Calculated properties

- CH3CH2CH adsorbed on Mo(321): rev-vdW-DF2 shortest interfacial C–Mo bond, adsorbate C to surface Mo 2.17 Å, shortest interfacial H–Mo bond, adsorbate H to surface Mo 2.01 Å, longest C-H bond length in the adsorbate 1.16 Å, r$_{max}$(C–C), adsorbate-internal bonds 1.53 Å